First-principles data

DFT (PBEsol) predicts that the (010) surface plane of TaW2Mo (Immm) (4.5 Å slab) has an average DOS within approximately ±0.2 eV of the Fermi level of 1.280 states/eV per atom.
DFT (PBEsol) predicts that the (10-10) surface plane of RhGe4 (P3121) (14.3 Å slab) has an average DOS within approximately ±0.2 eV of the Fermi level of 0.348 states/eV per atom.